r2SCAN run on RbLiH2Br2Cl2 (C2), +2.4% uniaxial strain along [010], other dimensions held finished: me* = 0.44 m₀
mBEEF run on Cs2NaScCl6 double perovskite (remark: doubtful: the result may have an error that comes from the set-up or the analysis) finished: me* = 4.02 m₀
rev-vdW-DF2 run on InGaS3 (Cmc2_1, orthorhombic) finished: me* = 0.19 m₀
PBEsol run on SrCaCr2O8 (I-4m2) finished: me* = 1.32 m₀
rev-vdW-DF2 run on B2S2O9 (C2, monoclinic), under biaxial strain of +1% in the (001) plane finished: me* = 0.68 m₀
PBEsol run on elpasolite Cs2KGaF6 finished: me* = 0.48 m₀
rev-vdW-DF2 run on As2SeOBr2 (Pm, monoclinic) finished: me* = 0.43 m₀
rVV10 run on C18H12Br4 (P-1, triclinic), under biaxial strain of +2.4% in the (001) plane (remark: doubtful) finished: me* = 0.78 m₀
rev-vdW-DF2 run on alpha-As2Te3 (C2/m, monoclinic), +2% uniaxial deformation along [001] (remark: doubtful: the gap is so narrow that the bands may be inverted) finished: me* = 0.17 m₀; vs experiment: unstrained As2Te3 (C2/m): electron mass = 0.36 m_e (300 K)
r2SCAN+rVV10 run on Cs2Rb2NiPdSe4 (Pmm2, orthorhombic) finished: me* = 0.80 m₀
mBJ run on PbZn2O3 (Immm, orthorhombic) finished: me* = 0.77 m₀
r2SCAN run on CaAgTeF (P4/nmm, tetragonal), +1% uniaxial deformation along [001] finished: me* = 0.26 m₀